First-principles data

TS3 for H$_{2}$O$_{2}$ oxidation of the In–P bond in In(OH)$_{2}$(H$_{2}$O)–PH$_{2}$, an InP cluster model, in aqueous solution, 1 further explicit water, etchant at 1 mol/L, multistep oxidation; at this point: 2 H transfers by ωB97M-V/SMD//B3LYP-D4 => In-P Wiberg bond order (bond to the leaving group) 0.60, intrinsic atomic orbital charge on the central In 1.42 e, intrinsic atomic orbital charge on the leaving P 0.79 e